MgTiO3 in P4mm
functional: SevenNet-0 (machine-learned potential)
frequency of the lowest Γ-point optical mode (negative values denote imaginary frequencies): 50.96 cm-1

W3Ru2Ni in P4/mmm
functional: HSE06
frequency of the lowest Γ-point optical mode (negative values denote imaginary frequencies): 81.68 cm-1

BaSrZr2O6 in Pmm2
functional: PBEsol
frequency of the lowest Γ-point optical mode (negative values denote imaginary frequencies): 47.43 cm-1
average ε_∞: 4.768
n_avg (long-wavelength limit, mean over directions): 2.184

V6CoSi7 in P4/mmm
functional: PBEsol
frequency of the lowest Γ-point optical mode (negative values denote imaginary frequencies): 48.43 cm-1

C32H16O6 in P2_1/c, at 3 gigapascals
functional: HSE06+D3(BJ)
remark: doubtful: the cell isn't fully relaxed
frequency of the lowest Γ-point optical mode (negative values denote imaginary frequencies): 25.18 cm-1

MgSnS3 in C2/c
functional: MACE-MPA-0 (machine-learned potential)
frequency of the lowest Γ-point optical mode (negative values denote imaginary frequencies): 51.82 cm-1

CaP2GeO6 in R-3
functional: MACE-MPA-0 (machine-learned potential)
remark: doubtful: it relaxed to a cell whose proportions differ from the given one's by over 8%
frequency of the lowest Γ-point optical mode (negative values denote imaginary frequencies): -159.4 cm-1

Ti2WCo6Ni3 in R3m
functional: EAM (force field)
frequency of the lowest Γ-point optical mode (negative values denote imaginary frequencies): 69.32 cm-1

C10H2F2O2S2 in C2/c
functional: SevenNet-0+D3(BJ) (machine-learned potential)
frequency of the lowest Γ-point optical mode (negative values denote imaginary frequencies): 21.98 cm-1

BaSrMgGa2Bi4 in Cm
functional: SevenNet-l3i5 (machine-learned potential)
frequency of the lowest Γ-point optical mode (negative values denote imaginary frequencies): 28.10 cm-1

NaAlS2 in R3m
functional: PBEsol
frequency of the lowest Γ-point optical mode (negative values denote imaginary frequencies): 94.61 cm-1
average ε_∞: 5.091
onset energy of strong light absorption (abs. coeff. 10/μm): 3.500 eV
optical reflectance for 589 nm light: 19.55 %
refractive index at 589 nm: 2.585
optical extinction coefficient at a wavelength of 589 nm: 0.000

AsNS2Cl6 in Immm
functional: PET-OMAD-S+D3(BJ) (machine-learned potential)
frequency of the lowest Γ-point optical mode (negative values denote imaginary frequencies): 14.85 cm-1

BeCd3S2Te2 in R3m
functional: SG4
frequency of the lowest Γ-point optical mode (negative values denote imaginary frequencies): 20.08 cm-1

Ca3PtPd8 in R-3m
functional: PET-OMAD-S (machine-learned potential)
frequency of the lowest Γ-point optical mode (negative values denote imaginary frequencies): 61.95 cm-1

Ca4As2BrI in R-3m
functional: PET-MAD-S 1.6 (machine-learned potential)
frequency of the lowest Γ-point optical mode (negative values denote imaginary frequencies): 45.80 cm-1

MgHg3SSe3 in P3m1
functional: PET-OMat-S (machine-learned potential)
frequency of the lowest Γ-point optical mode (negative values denote imaginary frequencies): 20.59 cm-1